According to the Bethe-Salpeter equation (on r2SCAN's bands), As2O7Ti (space group C2) (gap: G0W0) has an Eb^BSE (lowest singlet exciton) of 1.380 eV, an E(first bright exciton) − E(S1) of 126 meV, an energy of the first non-dark singlet exciton relative to the lowest singlet of 0.000 meV, a total oscillator strength per unit volume of the lowest-energy bright exciton of 0.28 per nm³, a f_osc (first bright exciton, optimal polarization) of 0.8 per nm³ and an E(S1) − E(T1) of 94.6 meV.

At the r2SCAN meta-GGA level, AgAsSr (space group P6_3/mmc) shows a calculated minimum direct band gap of 0.10 eV.